First-principles data

The reaction HfCl4 → HfCl3* + Cl* at a full inhibitor layer of butyltrihydroxysilane (bound by Si(nBu)(OH)3 + OH* → SiC4H11O3* + H2O; 4.2 per nm²), less one molecule per cell, on amorphous HfO2 with 6.7 OH/nm² (in-plane cell area 1.19 nm²) was studied in optB88-vdW//r2SCAN+rVV10 (remark: not checked against measurements; one patch of a glass that a learned potential made; other bonds change too; the inhibitors move aside, over an unknown barrier; the reference layer relaxed to a lower form), where its ΔE_rxn (separated reactants → adsorbed products) equals -1.63 eV.